Simulation summary

InMo4Se8 (space group F-43m, #216)
functional: DFT (r2SCAN)
saturation magnetization: 0.042 T

Pd3Pt2Cu (space group P4/mmm, #123)
functional: DFT (r2SCAN)
saturation magnetization: 0.16 T
spin polarization at the Fermi level: -20 %